Simulation summary

When the reaction NiCp2* + O* → Ni(cyclo[CCHCHCHCH])(Cp)* + OH* on Ni(111) is calculated with harmonic transition-state theory on optB88-vdW//rev-vdW-DF2 (remark: the same calculation in rev-vdW-DF2 missed its lab check on barriers; an adsorbate's ring lies on the surface, and has nearly left its metal), the log10 of the backward rate constant in s⁻¹ (300 °C, per site at unit coverages) is -9.7.

We ran DD-RSH-CAM on a Ni$_{\mathrm{i}}$ center in rhombohedral barium titanium oxide in R3m (remark: a lower state may be missing; a further charge may be stable; this method missed its lab check) and found that its highest stable charge is 4 e and its lowest stable charge is 0.00 e.

We ran PBEsol ΔSCF on r2SCAN+rVV10 geometries on a C atom (in C6H18N3Ta; bonded to 3 H and N; one of 6 alike) of the adsorbed product of the step O-H* + O-Ta(NMe2)4* → (O)2Ta(NMe2)3* + HNMe2 (earlier: Ta(NMe2)5 binds at O-H and loses NMe2 as HNMe2) on amorphous Ta$_2$O$_5$ surface with OH at an areal density of 4.7 nm⁻² (adsorbed at an areal density of 0.79/nm²) (remark: not checked against measurements; one small patch, and a learned potential made the glass; the surface is metastable, as it has a lower form; the product may have lower forms) and found that its core-level C 1s binding-energy shift (relative to C bonded to 3 H and N in gaseous Ta(NMe2)5) is -0.12 eV.

When Sb_4 on TiN(111):O, with O in all sites of the next N layer (prior to any reaction with the substrate) is calculated with RPBE (remark: the same calculation in r2SCAN+rVV10 missed its lab check; an idealized termination; the flat form isn't level), the energy of the heaped or upright form less the flat-lying form is -1.56 eV.

We ran transition-state theory on HSE06-D3(BJ)//r2SCAN+rVV10 on the reaction S-H* + WF6 → S-WF5* + HF (first ligand exchange) on sphalerite-type ZnS(110) carrying one H$_2$S per surface Zn atom, one in three dissociated to SH and H (lateral cell area of 1.22 nm²) (remark: r2SCAN+rVV10 missed its lab check on barriers; the reference surface relaxed to a lower form) and found that its log10 of the rate constant of crossing the barrier in s⁻¹ (from the adsorbed state, 300 °C) is 4.8 and its log10 of the rate constant of crossing the barrier in s⁻¹ (from the adsorbed state, 400 °C) is 6.0.

We ran HISS on Zr$_{\mathrm{Si}}$-Al$_{\mathrm{Si}}$ in alpha-quartz silicon dioxide (net spin moment: 2 μB for charge +1, 1 μB for charge 0, metastable defect configuration for charge 0) (remark: it has rearranged away from the named sites; the same atoms are lower as another defect; one vibration describes it poorly; from an extrapolated curve; such values missed their lab check) and found that its Huang Rhys factor (charge +1, from the geometry of charge 0) is 82.

When the elementary step CH$_3$C(O)CHC(CH$_2$)O* + * → CH$_2$C(O)CHC(CH$_2$)O* + H* on Rh(100) is calculated with harmonic transition-state theory on r2SCAN+rVV10//rev-vdW-DF2 (remark: the same calculation in rev-vdW-DF2 missed its lab check on barriers), the log10 of the forward rate constant in s⁻¹ (200 °C) is 12.0, the log10 of the forward rate constant in s⁻¹ (300 °C) is 12.2, the log10 of the forward rate constant in s⁻¹ (400 °C) is 12.3 and the log10 of the backward rate constant in s⁻¹ (300 °C, per site at unit coverages) is 6.2.

When the band of the bend of CH bonded to two C and Ru (the 2nd highest in wavenumber of 6 such; one mode per cell) at the reacting site after the step O-H* + RuCp2 → O-Ru(C5H5)* + CpH on hydroxylated m-HfO$_2$($\bar{1}$11) with 2.3 terminal and 2.3 bridging OH groups per nm² (A$_{cell}$ = 1.3 nm²) is calculated with r2SCAN+rVV10 (remark: not checked against measurements; the product may have lower forms), the infrared intensity (per cell, field normal to the surface) is 0.0 km/mol.

We ran HSE06 on a Fe$_{\mathrm{Ti}}$ center in rutile titania in P4$_2$/mnm (charge -1, spin 5/2, about D2h symmetry, nucleus: O with 3 Ti at 1.95 to 1.98 Å, 4.52 Å from the atom with the most spin, mean of 2 alike) and found that its principal ¹⁷O hyperfine value (smallest in size) is -0.04 MHz, its principal ¹⁷O hyperfine value (middle in size) is -0.08 MHz, its principal ¹⁷O hyperfine value (largest in size) is -0.58 MHz and its core-polarization part of the isotropic ¹⁷O hyperfine coupling is 0.02 MHz.

We ran LAK on r2SCAN geometries on an O atom (bonded to 1 In, 1 Ga and 2 Zn; 2.68 Å from the defect) at an O vacancy with one H 2.1 Å away (charge -1; as H on metal; the missing O was bonded to 1 Ga and 2 Zn; the metals nearest to the vacant site are Zn at 1.4 Å, Ga at 1.6 Å, Zn at 2.8 Å, Zn at 3.4 Å and Zn at 3.6 Å) in InGaZnO$_4$ in the amorphous phase (remark: such values missed their lab check; a learned potential made the glass; metals trap two of the electrons, and in HSE06 such forms are almost never as stable as charge +1) and found that its quadrupole coupling C_Q of ¹⁷O is 4.04 MHz.

When O grain-boundary diffusion in the Σ = 11 (113)[1$\bar{1}$0] symmetric tilt GB of FCC Au is calculated with PBEsol (remark: the same calculation in r2SCAN missed its lab check), the activation energy including any defect formation (along [1-10]) is 0.56 eV, the activation energy including any defect formation (along [33-2]) is 0.71 eV, the activation energy in the easiest direction minus the bulk's is -0.07 eV and the activation energy in the easiest direction minus the bulk's, plus the segregation energy is -0.50 eV.

We ran ωB97M-V/SMD//B3LYP-D4 on the aqueous cleavage of the Si-O bond of Si(OSiH3)2F-OSiH3 (a cluster model of SiO2) by water (helped by H3PO4) (3 further explicit waters, etchant at 1 mol/L, associative path) (remark: this method missed its lab check) and found that its electronic energy of the second intermediate relative to the separated reactants (adduct) is -8.1 kJ/mol.

When a Re$_{\mathrm{Nb}}$ center in ferroelectric LN in R3c is calculated with r²SCAN (remark: this charge state isn't settled), the distance from the Re atom to its nearest neighbour, O (charge -4) is 1.97 Å and the displacement of the Re atom from the lattice site (charge -4) is 0.18 Å.

When the gas-phase protolysis Ta(CH3O)2Cl3 + CH3OH → Ta(CH3O)3Cl2 + HCl is calculated with r2SCAN-D4//ωB97X-D3(BJ) (remark: the same calculation in ωB97M-V missed its lab check on transition metals' reaction enthalpies), the reaction enthalpy at 298 K is -3.8 kJ/mol.

We ran r2SCAN molecular dynamics on one impact of a neutral 25 eV Ar atom on monolayer of WSe2 (incident along the normal, on a line that passes 0.51 Å from Se at the top and 1.48 Å from W 1.7 Å below the top, slab at 0 K, depths below the host's highest atom, negative above it) (remark: one trajectory, not a mean) and found that its kinetic energy of the projectile (at 1.2 fs) is 25.01 eV, its kinetic energy of the projectile (at 7.1 fs) is 24.92 eV, its kinetic energy of the projectile (at 13 fs) is 24.06 eV, its kinetic energy of the projectile (at 19.3 fs) is 19.13 eV, its kinetic energy of the projectile (at 27.1 fs) is 4.55 eV and its kinetic energy of the projectile (at 28.8 fs) is 3.28 eV.

When the reaction Si2H6* → 2 SiH3* on Co/Si-terminated CoSi(100) precovered with 1.3 iPr-amd per nm² (1.56 nm² cell, iPr-amd: N,N'-diisopropylacetamidinate) is calculated with rev-vdW-DF2 (remark: this method missed its lab check on clean surfaces' barriers; it may split as it lands; the barrier may be too high, as the path starts above the reactants' lowest state), the activation barrier from the adsorbed reactant is 1.17 eV.

We ran r2SCAN-D4//rev-vdW-DF2 on gaseous InC9H23N2O in the saturated vapor over solid In2(C7H17N2O)2(Me)4 (C7H17N2O has SMILES CN(C)CC([O-])CN(C)C) (molecular crystal, space group P-1, 1 formula unit per primitive cell, an ordered model of a disordered crystal) (remark: the same calculation in rev-vdW-DF2 missed its lab check on differences between like compounds; melting and decomposition are ignored; this method overstates metal-organics' vapor pressures, on average over tenfold; a very soft mode may overstate the entropy and pressure) and found that its mole fraction (at the temperature where the vapor pressure is 1 Torr) is 0.0048.

We ran r2SCAN-D4//ωB97X-D3(BJ) on an intermediate in the gas-phase formation of Ir(CH$_3$)F$_5$ and In(CH$_3$)$_2$F from IrF$_6$ and In(CH$_3$)$_3$ via ligand exchange (multiplicity 4, sole reacting bonds old Ir-F and new In-F) (remark: not checked against measurements; strong spin-orbit coupling is left out) and found that its enthalpy at 298 K relative to the separated reactants is -161.0 kJ/mol.

We ran r²SCAN on decohesion at a (111) layer of lanthanum atoms substituting for iridium in Ir (iridium) in Fm$\bar{3}$m (3.91 La atoms/nm² (1 per 4 primitive in-plane cells), charge-neutral supercell, cleavage plane between atomic layers 2.22 Å apart, La in the crystal prior to cleavage) (remark: r2SCAN probably overstates the clean faces' magnetism) and found that its Bader charge of La is 1.30 e, its shortest La-Ir distance is 2.718 Å and its expansion normal to the sheet is 0.31 Å.

We ran BEEF-vdW on rev-vdW-DF2 geometries on an ordered monolayer of the phosphonic acid C6H2F5O3P (R-PO(OH)2 → RPO3H* + H*, R = pentafluorophenyl, H* on a surface anion) on uncoated GaN(10$\bar{1}$0) substrate (2-molecule cell, 4.06 molecules/nm²) (remark: this kind of calculation missed its lab check; such changes were mostly too negative; protons moved, so the layer isn't quite the equation's product) and found that its change in work function on coating (the step in the vacuum level, with no band bending) is 1.90 eV.

We ran harmonic transition-state theory on r2SCAN+rVV10//rev-vdW-DF2 on the reaction Br2* → 2 Br* on Al-terminated γ-TiAl(110) (remark: the same calculation in rev-vdW-DF2 missed its lab check on barriers; no saddle, as the path falls straight to the products; the slab's lower magnetic state isn't used; a reactant or product has no intact minimum) and found that its log10 of the backward rate constant in s⁻¹ (300 °C, per site at unit coverages) is -8.5.

We ran r2SCAN on r2SCAN+rVV10 geometries on the reaction Te-O + NH3 → Te-NH2 + H-O of one molecule with one Te-O bond in TeO$_2$ glass (one site picked for a low-lying product, d(Te–O) = 2.12 Å, ∠Te–O–Te = 141°, attacked Te bound to 4 O, leaving O to 2 Te) (remark: not checked against measurements; a learned potential made the glass; other bonds change too) and found that its energy of the molecule beside the bond before it reacts (relative to the free gas and the empty glass) is 1.47 eV.

When Sn in place of one Mo atom 2.4 Å below the Si-terminated hexagonal MoSi2(10-11) surface is calculated with BEEF-vdW on rescaled rev-vdW-DF2 geometries (remark: the same calculation in rev-vdW-DF2 missed its lab check on pure metals; metastable, as a structure with a displaced host atom lies over 1 eV lower), the substitution energy (Sn taken from solid α-Sn, Mo returned to solid Mo) is 4.71 eV and the segregation energy (from the like site 4.6 Å deep, negative if this site is favored) is -0.68 eV.

When a surface Zn atom (bonded to 3 O, and to N of the adsorbate; 1.2 Å below the adsorbate-free surface's top heavy atom; one of 2 alike) beside the adsorbed product of the step O-H* + Sn(tBu)(NMe2)3 → O-Sn(tBu)(NMe2)2* + HNMe2 on hydroxylated wurtzite ZnO(0001), with 5.6 bridging OH per nm² (coverage 0.92 per nm²) is calculated with HSE06 ΔSCF on r2SCAN+rVV10 geometries (remark: its lab check passed, but had no case like this; the slab has an unscreened polarization field; the slab's own field lowers the top's lines by roughly 0.2 eV against the substrate's; the product may have lower forms), the core-level Zn 2p3/2 binding-energy shift (relative to the substrate's own line) is 0.10 eV.

When a Mn$_{\mathrm{Ge}}$ center in α-germanium (at the measured lattice, charge -2, spin 5/2, about Td symmetry, nucleus: Ge with 3 Ge at 2.43 to 2.44 Å and 1 Mn at 2.46 Å, 2.46 Å from the atom with the most spin, mean of 4 alike) is calculated with HSE06, the net spin on the atom (in its Voronoi cell) is -0.003 electrons, the net s spin on the atom (in its PAW sphere) is -0.008 electrons, the net p spin on the atom (in its PAW sphere) is -0.034 electrons and the net d spin on the atom (in its PAW sphere) is 0.009 electrons.

We ran optB86b-vdW on r2SCAN geometries on Ti diffusion by exchange with a vacancy in PtAl$_2$ (platinum dialuminide) in Fm$\bar{3}$m (substitutional on the Al site, paired with V_Al) (remark: the same calculation in r2SCAN missed its lab check) and found that its activation energy of diffusion at a fixed vacancy concentration is 0.97 eV.

When the gas-phase protonolysis RuOF$_4$ + CH$_3$CH(CH$_3$)OH → RuO(CH$_3$CH(CH$_3$)O)F$_3$ + HF is calculated with ωB97X-D3(BJ), the activation entropy at 298 K and 1 bar (from separated reactants, singlet path) is -182.0 J/(mol K) and the zero-point contribution to the activation enthalpy (from separated reactants, singlet path) is -4.0 kJ/mol.

We ran r2SCAN+rVV10//rev-vdW-DF2 on the reaction MoO2(acac)2* → MoO2(CH3C(O)CC(CH3)O)(acac)* + H* on Mo(110) precovered with 14.3 Zn per nm² (1.75 nm² cell, acac: acetylacetonate) (remark: the same calculation in rev-vdW-DF2 missed its lab check on clean surfaces' barriers; it binds differently on the clean surface) and found that its energy of the transition state less that on the clean surface, both relative to the gas is 5.76 eV.

When CH$_3$CH$_2$I* → CH$_2$CH$_2$I* + H* on Ru(0001) precovered with 4.9 C$_2$H$_5$/nm² (lateral cell area: 1.02 nm²) is calculated with harmonic transition-state theory on rev-vdW-DF2 (remark: this method missed its lab check on clean surfaces' barriers; the layer has a lower arrangement that the search missed; the barrier may be too high, as the path starts above the reactants' lowest state; the search may have missed a lower arrangement of the layer), the log10 of the forward rate constant in s⁻¹ (200 °C) is 1.6, the log10 of the forward rate constant in s⁻¹ (300 °C) is 3.4 and the log10 of the forward rate constant in s⁻¹ (400 °C) is 4.7.

We ran PBEsol on the band of the symmetric Si-Cl stretch of Cl bonded to Si (mixed with the Ge-Si stretch of Si bonded to three Cl and Ge; one mode per cell) at the reacting site after the step SiCl2(g) + Cl* → SiCl3* (at a surface Ge atom next to Ge) on Cl-covered Si(001)-2×1 (2.4 nm² cell) (remark: the product may have lower forms) and found that its mean length of the stretching bonds is 2.041 Å.

We ran HSE06 on r2SCAN+rVV10 geometries on polar orthorhombic (Pca21) HfO2 with Sc on 12.5% of the cation sites and compensating vacancies on 3.12% of the O sites (clamped to the polar phase's (001) plane at 0% biaxial strain, in its own lowest orientation, one quasi-random Hf28Sc4O62 cell) (remark: not checked against measurements) and found that its energy relative to the polar Pca21 film is 0.0 meV per formula unit.

When a Si vacancy near the interface of SiO2 on Si0.75Ge0.25(001) strained to Si (7.8 Å into the Si0.75Ge0.25 from interface 1, at a site bonded to 1 Ge + 3 Si, Fermi level at the VBM of Si0.75Ge0.25, against Si) is calculated with HISS (remark: one site in one model; not checked against measurements), the formation energy (charge +2) is 4.48 eV, the formation energy (charge +1) is 4.19 eV, the formation energy (charge 0) is 4.26 eV, the formation energy (charge -1) is 4.86 eV and the formation energy (charge -2) is 5.88 eV.